Simulation summary

formula  symmetry  case  method  calculated band gap [eV]
rhombohedral SnPbSSe  R3m  (11-20) face, film thickness 4.2 Å  HSE06@PBE  1.9
Ba2AgSb  Fm-3m  -  revPBE+D3(BJ)  0.2